crystal  space group  case  method  remark  result
β-Ga$_2$O$_3$  C2/m  O-vacancy-assisted migration of O-site N, path: the lowest for long-range travel along one line, charge +1  DFT (r2SCAN)  a rival form or path lies close; not checked against measurements  migration volume (positive if pressure raises the barrier) -0.1 Å³; slope of the migration barrier with tensile biaxial strain in the (001) plane 17 meV/%; slope of the migration barrier with tensile strain under uniaxial stress along [100] -47 meV/%
monoclinic HfO2  P21/c  W migration by the interstitial mechanism, path: the lowest for long-range travel along one line, charge +2  DFT (PBEsol)  a change of spin could lower the barrier; a rival form or path lies close; not checked against measurements  migration volume (positive if pressure raises the barrier) 4.0 Å³; slope of the migration barrier with tensile biaxial strain in the (001) plane -189 meV/%; slope of the migration barrier with tensile strain under uniaxial stress along [100] -7 meV/%
cubic In$_2$O$_3$  -  In-vacancy-assisted migration of In-site Mg, path: the lowest for long-range travel, charge -4  DFT (r2SCAN)  the pair may not be bound; a rival form or path lies close; not checked against measurements  migration volume (positive if pressure raises the barrier) 2.8 Å³; slope of the migration barrier with tensile biaxial strain in the (001) plane (minimum over orientations) -111 meV/%; slope of the migration barrier with tensile biaxial strain in the (001) plane (maximum over orientations) 116 meV/%; slope of the migration barrier with tensile strain under uniaxial stress along [110] (minimum over orientations) -90 meV/%; slope of the migration barrier with tensile strain under uniaxial stress along [110] (maximum over orientations) 80 meV/%
monoclinic ZrO$_2$  P2$_1$/c  interstitial Zn diffusion, path: the lowest for long-range travel within one plane, charge +2  hybrid DFT (HSE06)  a rival form or path lies close; not checked against measurements  migration volume (positive if pressure raises the barrier) 7.3 Å³; slope of the migration barrier with tensile biaxial strain in the (001) plane -112 meV/%; slope of the migration barrier with tensile strain under uniaxial stress along [100] 4 meV/%
diamond cubic Si  Fd$\bar{3}$m  interstitial Mn diffusion, path: the lowest for long-range travel, charge +1  DFT (PBEsol)  the same calculation in r2SCAN missed its lab check  migration volume (positive if pressure raises the barrier) 7.5 Å³; slope of the migration barrier with tensile biaxial strain in the (001) plane (minimum over orientations) -78 meV/%; slope of the migration barrier with tensile biaxial strain in the (001) plane (maximum over orientations) -40 meV/%; slope of the migration barrier with tensile strain under uniaxial stress along [110] (minimum over orientations) -47 meV/%; slope of the migration barrier with tensile strain under uniaxial stress along [110] (maximum over orientations) -16 meV/%
α-Al$_2$O$_3$  -  interstitial F diffusion, path: the lowest for long-range travel within one plane, charge +1  DD-r2SCAN  a rival form or path lies close; not checked against measurements  migration volume (positive if pressure raises the barrier) -1.4 Å³; slope of the migration barrier with tensile biaxial strain in the (001) plane 57 meV/%; slope of the migration barrier with tensile strain under uniaxial stress along [100] (minimum over orientations) -39 meV/%; slope of the migration barrier with tensile strain under uniaxial stress along [100] (maximum over orientations) 70 meV/%
C  Fd-3m  Mn migration by the interstitial mechanism, path: the lowest for long-range travel, charge +1  DFT (PBEsol)  the same calculation in r2SCAN missed its lab check  migration volume (positive if pressure raises the barrier) 1.3 Å³; slope of the migration barrier with tensile biaxial strain in the (001) plane (minimum over orientations) -116 meV/%; slope of the migration barrier with tensile biaxial strain in the (001) plane (maximum over orientations) -34 meV/%; slope of the migration barrier with tensile strain under uniaxial stress along [110] (minimum over orientations) -135 meV/%; slope of the migration barrier with tensile strain under uniaxial stress along [110] (maximum over orientations) 62 meV/%
Cu  Fm-3m  Zn migration by the vacancy mechanism, path: the lowest for long-range travel, on Cu's site, paired with a vacancy of Cu  RPBE  a rival form or path lies close; the same calculation in PBEsol missed its lab check  migration volume (positive if pressure raises the barrier) 1.9 Å³; slope of the migration barrier with tensile biaxial strain in the (111) plane (minimum over orientations) -22 meV/%; slope of the migration barrier with tensile biaxial strain in the (111) plane (maximum over orientations) -17 meV/%; slope of the migration barrier with tensile strain under uniaxial stress along [100] (minimum over orientations) -53 meV/%; slope of the migration barrier with tensile strain under uniaxial stress along [100] (maximum over orientations) 24 meV/%